formula, symmetry, case, theory, remark, result
barium lead titanium oxide BaPbTi2O6, "Pmm2, orthorhombic", +1.5% shear strain between [001] and [010], MACE-MPA-0 (machine-learned potential), doubtful: it relaxed to a cell whose proportions differ from the given one's by over 8%, E_strained − E_unstrained 0.571 meV/atom; shearing stress (τ) 0.871 GPa
Li-In-Sn-Pb compound Li2In3Sn2Pb, "Pmmm, orthorhombic", +1.5% biaxial strain in the (001) plane, PET-MAD-S 1.6 (machine-learned potential), -, E_strained − E_unstrained 2.044 meV/atom; ⟨σ_∥⟩ (tension positive) 0.880 GPa